crystal  space group  system  method  result
GaSb  -  film with its surfaces parallel to the (110) planes, about 11 Å thick, with P for the outermost Sb  DFT (PBE)  ionization potential 4.73 eV
Al2NP  P3m1  -  r2SCAN+D3(BJ)-ATM  average volume per atom 14.8 Å3/atom
ordered Ge0.25Sn0.5Si0.25O2  P3  -  LAK  m_h* (harmonic average over directions) 3.443 m_e
Ga3PAsSb  P3m1  Cd substituting for Ga (next to 1 As and 3 P), 1 in 12  DFT (PBE)  substitutional energy 0.48 eV